{"compound": "AgRhLa₃", "space_group": "#63", "method": "r2SCAN meta-GGA", "stiffness coefficient c11 [GPa]": 70.6, "stiffness coefficient c12 [GPa]": 35.9, "stiffness coefficient c13 [GPa]": 55.9, "stiffness coefficient c22 [GPa]": 43.0, "stiffness coefficient c23 [GPa]": 31.7, "stiffness coefficient c33 [GPa]": 69.8}
{"compound": "Fe₄ZrSc", "space_group": "#216", "method": "r2SCAN meta-GGA", "C_abs/V of a small sphere in water (400–700 nm) [μm²/μm³]": 14, "C_abs/V of a small sphere in water (700–1350 nm) [μm²/μm³]": 3.9}
{"compound": "monoclinic MoGd₂O₆", "method": "r2SCAN meta-GGA", "bulk/shear modulus ratio": 2.18, "longitudinal elastic wave velocity (vl) [km/s]": 5.21, "transverse elastic wave velocity vt [km/s]": 2.78, "average sound velocity [km/s]": 3.10, "Debye temperature (ΘD) [K]": 391, "glass limit of κ_lat [W m⁻¹ K⁻¹]": 1.1}
{"compound": "Ga₄Au₃Ba", "space_group": "#123", "method": "r2SCAN meta-GGA", "ΔHf [eV atom⁻¹]": -0.49}
{"compound": "In2Ga4Bi", "space_group": "P2/m", "method": "r2SCAN meta-GGA", "magnitude of the Bi quadrupole coupling constant [MHz]": 232, "highest-frequency Bi NQR line [MHz]": 37.0}
{"compound": "GaIr₂Ni₅", "space_group": "#69", "method": "r2SCAN meta-GGA", "ε2^inter(3 eV)": 15, "ε2^inter(5 eV)": 5.7}
{"compound": "Al₅Ru₆Fe", "space_group": "#65", "method": "r2SCAN meta-GGA", "bulk resistivity times mean free path along the axis where the product is largest [×10⁻¹⁶ Ω m²]": 15.5}
{"compound": "Ga₃Mn₃V₂", "space_group": "#71", "method": "r2SCAN meta-GGA", "mean Bader basin volume V_Bader of V [Å³]": 12.1, "mean Bader basin volume V_Bader of Mn [Å³]": 13.3, "mean Bader basin volume V_Bader of Ga [Å³]": 16.2}